Calculated properties

gas-phase protolysis Sc(Me-amd)Cp2 + HCl → Sc(Me-amd)CpCl + CpH, Me-amd: N,N'-dimethylacetamidinate by ωB97X-D3(BJ) -> Sc-Cl distance (new bond, first product) 2.34 Å, Mayer's bond order for the new scandium-chlorine bond in the first-listed product 0.99, Hirshfeld charge of Sc in the first product 0.47 e, r(H–C) for the bond formed in the second product 1.11 Å, BO_Mayer(H–C) of the new bond in product 2 0.92